Simulation summary

[DFT-r2SCAN] rhombohedral Mg2Pd3Si in R-3m, #166: bulk modulus B0 = 131 GPa
[DFT-r2SCAN] orthorhombic La2Ga3Si in Pmm2, #25: average Bader volume of La = 23.9 Å³, average Bader volume of Ga = 22.3 Å³, average Bader volume of Si = 24.2 Å³
[DFT-r2SCAN] monoclinic Y2ScHf3N6 in C2/m, #12: ΔEf = -2.00 eV per atom
[DFT-r2SCAN] hexagonal Sc4Ni2Al in P63/mmc, #194: shear modulus = 36.2 GPa, elastic modulus = 95.5 GPa, Poisson's ratio ν = 0.32, crystal density = 4.22 g/cm^3, bulk modulus = 88.4 GPa, universal anisotropy index A^U = 0.03
[DFT-r2SCAN] orthorhombic YbAu3 in Pmmn, #59: average Bader volume of Yb = 14.1 Å³, average Bader volume of Au = 21.5 Å³
[r2SCAN+rVV10] rhombohedral TaSe in R-3m, #166: mean imaginary dielectric constant ε₂ due to interband transitions at wavelengths of 800 to 2500 nm = 6.8
[DFT-HSE06] monoclinic AlSeCl in C2/m, #12: calculated energy band gap = 4.22 eV
[DFT-r2SCAN] orthorhombic Pd5Ga3 in Pbam, #55: unscreened Drude plasma energy = 3.74 eV, minimum principal-axis bare plasma energy ħω_p,min = 3.56 eV, localized surface plasmon resonance quality factor −ε1/ε2 at 633 nm = 0.35, solar energy absorption of an opaque layer = 37 %, VLT (10 nm film) = 26 %, width of the hyperbolic frequency range = 0.00 eV
[DFT-r2SCAN] tetragonal Cs2KRhOF5 in I4mm, #107: ΔEf = -2.40 eV per atom
[DFT-HSE06] TaRhSi in Pnma: calculated band gap including spin-orbit coupling = 0.00 eV
[r2SCAN + spin-orbit coupling] Zr2FeNi3 in R-3m: MCA constant = -1.20 MJ/m³, MAE = -0.64 meV per magnetic atom, spin contribution to the magnetization = 0.34 T
[DFT-r2SCAN] inverse Heusler Fe2CoGe: logarithmic derivative of the magnetic moment with respect to volume = 1.14, bulk modulus = 182 GPa
[DFT-r2SCAN] monoclinic Ba3NiC4 in C2/m, #12: optical reflectivity R at 450 nm = 24 %, optical reflectivity R at 550 nm = 34 %, optical reflectivity R at 633 nm = 30 %, optical reflectivity R at 650 nm = 32 %
[DFT-HSE06] rhombohedral NaYbSe2 in R-3m, #166: calculated Eg^dir = 1.68 eV
[DFT-r2SCAN] Li2BaIn2Sn2 in R-3m: nearest-neighbour bond length d(Li–In) = 2.92 Å, nearest-neighbour bond length d(In–Sn) = 2.95 Å, nearest-neighbour bond length d(Ba–Sn) = 3.55 Å
[DFT-r2SCAN] MgIn2Sn6 in C2/m: N_5s(EF) of In in states/(eV·In atom) = 0.007, N_5p(EF) of In in states/(eV·In atom) = 0.028, N_5s(EF) of Sn in states/(eV·Sn atom) = 0.007, N_5p(EF) of Sn in states/(eV·Sn atom) = 0.043